Computed values

- cubic ScHfFe₂ [Fm3̄m, no. 225]: r²SCAN N(E_F) including spin-orbit coupling 1.17 per eV per atom, cohesive energy with SOC 4.79 eV/atom
- monoclinic K₃Y₂HfS₆ [C2/m, no. 12]: r²SCAN N(E_F) including spin-orbit coupling 0.34 per eV per atom, cohesive energy with SOC 4.86 eV/atom
- hexagonal Ti₆ZnSb [P6̄m2, no. 187]: r²SCAN N(E_F) including spin-orbit coupling 0.74 per eV per atom
- monoclinic Ce₃ThPu₂N₆ [C2/m, no. 12]: r²SCAN N(E_F) including spin-orbit coupling 0.69 per eV per atom